First-principles data

Task: estimate the HSE06 hybrid DFT result for tetragonal InO$_6$RhTe [P4$_2$nm].
Answer: calculated min. direct gap 2.25 eV, density 7.09 g/cm3 and signed distance to the hull of all other phases (positive above) 37 meV atom⁻¹

Task: estimate the r2SCAN meta-GGA result for orthorhombic GeRhTc$_8$(031) surface [Amm2].
Answer: surface energy per unit area 2.5 J/m2

Q: What does r2SCAN meta-GGA give for Ca4MgNi3H12 [Im-3m]?
A: The density is 3.35 g/cm3, the signed distance to the hull of all other phases (positive above) is 97 meV atom⁻¹, the atomization energy per atom is 3.03 eV/atom and the electronic DOS g(E$_F$) is 0.16 per eV per atom.

Q: What does r2SCAN meta-GGA give for PaTa2B3O12 [Fddd]?
A: The magnetic moment per atom is 0.0 μ_B/atom.